Calculated properties

crystal  symmetry  system  method  remark  Fermi contact hyperfine parameter a of ¹¹⁵In [MHz]  ¹¹⁵In dipolar hyperfine coupling T (A∥ = A_iso + 2T) [MHz]
bixbyite In2O3  Ia-3  substitutional chromium on the indium site, charge +1, spin 1, on the In site with 6 O at a mean 2.19 Å, about C2 symmetry, nucleus: In with 6 O at 2.16 to 2.30 Å, 3.35 Å from the atom with the most spin, mean of 2 alike  r²SCAN on HSE06 geometries  the isotropic part lacks core polarization  51.5  1.23